{"compound": "first intermediate in the aqueous cleavage of the Si-P bond of SiH2(OH)-PH2 (a cluster model of phosphorus-doped silicon) by HF with H3O⁺", "system": "3 further explicit waters, etchant at 1 mol/L, its parts already together, associative path; at this point: adduct", "method": "B3LYP-D4/C-PCM", "length of the Si–P bond to the leaving group [Å]": 2.274, "Si–F distance to the incoming group [Å]": 1.684, "angle of the new bond relative to the bond to the leaving group [°]": 99}
{"compound": "intermediate in the aqueous oxidation of the Si-P bond of Si(OH)3-PH2 (a cluster model of phosphorus-doped silicon) by H2O2", "system": "3 further explicit waters, etchant at 1 mol/L, multistep oxidation; at this point: adduct", "method": "B3LYP-D4/C-PCM", "length of the Si–P bond to the leaving group [Å]": 2.302}